Computed values

At the DFT-r2SCAN level, ScCo$_{2}$Ge$_{2}$ (I4/mmm) shows a share of sunlight that a flat surface absorbs of 46 %, a plasmonic quality −ε1/ε2 at 633 nm of 0.02, a reflectance at 633 nm of 46 %, a transmittance of daylight through a film 10 nm thick of 36 %, a contrast of the reflectance between polarisations at 633 nm of 26 points and a ratio of the second-greatest to the greatest of the three principal plasma energies of 0.96.